{"compound": "IrPSe", "space_group": "Pbca", "system": "iridium-193 Mössbauer spectra", "method": "DFT-r2SCAN", "quadrupole splitting (QS) at the Ir site [mm/s]": 0.91, "zz component of the Ir electric-field-gradient tensor in its principal axis system [×10²¹ V/m²]": 5.52, "EFG asymmetry (Ir)": 0.65}